DFT results

| Crystal | Symmetry | Case | Functional | Result |
|---|---|---|---|---|
| Mo2W4Ta3(0001) | P-3m1, trigonal | 16.5 Å film | SCAN+rVV10 | density of states within about 0.2 eV of the Fermi level 0.644 states/eV per atom |
| ordered MgSn0.5Si0.5P2 | I-4, tetragonal | - | vdW-DF-cx | calculated band gap 1.6 eV |